crystal  case  functional  remark  binding energy E$_{b}$ of the cobalt 2p3/2 level with respect to the Fermi energy after calibration to one experimental line [eV]
clean (0001) surface of cobalt  surface Co atom (bonded to 9 Co, and to Cl of the adsorbate; 0.1 Å above the adsorbate-free surface's top heavy atom) beside intact adsorbed SiMe3Cl, adsorbate coverage of 1.19 per nm²  r2SCAN ΔSCF on r2SCAN+rVV10 geometries  its lab check passed, but had no case like this; its calibration, in a metal, may not carry over; at best metastable, as a reacted form is lower; about the mean of a spin-split line  778.24